DFT results

formula; case; functional; greatest distance moved by a host atom under the combined influence of the cell's N atoms [Å]; N-induced host strain energy (supercell total for all N atoms) [eV]
TS geometry for migration of atomic nitrogen into Ru(10-11); N overlayer of areal density 4.5 nm⁻² (3 atoms per cell), most weakly held atom between its optimal sites on the surface and no more than 2.15 Å beneath it, remainder left adsorbed; rev-vdW-DF2; 0.89; 1.71